Simulation summary

With CCSD(T)//ωB97X-D3(BJ), we obtain for the IrBr₂ + O channel of gas-phase IrOBr₂ dissociation (remark: not checked against measurements; some of this molecule's thresholds have a large triples correction) a bond dissociation energy D_0 of 4.36 eV. Calculations on the gas-phase dissociation P(NH2)2 → P(NH2) + NH2 with r2SCAN-D4//ωB97X-D3(BJ) (remark: not checked against measurements; a ground state's spin is unsure) yield a bond dissociation energy D_0 of 3.16 eV.